Computed values

Formula, System, Functional, Remark, "E_removal (easiest site found, any ligands from the surface) [eV]"
"Si(100)-(2×1) passivated with one H per dimer atom, in which 1.7 H/nm² have been swapped for F", "removal of one surface atom as SiF(g), 1.18 nm² cell", HSE06//r2SCAN+rVV10, not checked against measurements; an upper bound, 6.16